Computed values

According to r2SCAN+rVV10, Na on Ga's site in GaAlSb2 (space group P-4m2) (an ordered alloy) (remark: this charge state isn't settled) has a net atomic charge of Na from Bader analysis, defect charge state 0 of 0.77 e.